| Formula | Method | Remark | Log10 of the rate constant in cm³ molecule⁻¹ s⁻¹ (100 °C, high-pressure limit) | Log10 of the rate constant in cm³ molecule⁻¹ s⁻¹ (200 °C, high-pressure limit) | Log10 of the rate constant in cm³ molecule⁻¹ s⁻¹ (300 °C, high-pressure limit) | Log10 of the rate constant in cm³ molecule⁻¹ s⁻¹ (400 °C, high-pressure limit) |
|---|---|---|---|---|---|---|
| the gas-phase ligand exchange TiBr4 + SiH2Cl2 → TiHBr3 + SiHBrCl2 | transition-state theory with Eckart tunneling on ωB97M-V//ωB97X-D3(BJ) | not checked against measurements; part of the path wasn't followed, so the barrier may be higher | -30.7 | -27.3 | -25.1 | -23.5 |
| the gas-phase protolysis Mo(CH2CHCH2)Cp(CO)2 + HCOOH → Mo(CH2CHCH2)(HCOO)(CO)2 + CpH | transition-state theory with Eckart tunneling on PBE0-D3(BJ)//ωB97X-D3(BJ) | the same calculation in ωB97M-V missed its lab check on rates; part of the path wasn't followed, so the barrier may be higher | -35.4 | -31.1 | -28.3 | -26.3 |